Calculated properties

GGA-PBEsol run on ordered CdS0.5Se0.5 [Pmn21] (remark: doubtful) finished: static dielectric constant = 11